First-principles data

Q: What does r2SCAN give for CrFe4Ir [F-43m, No. 216]?
A: The theoretical band gap with spin-orbit coupling is 0.00 eV.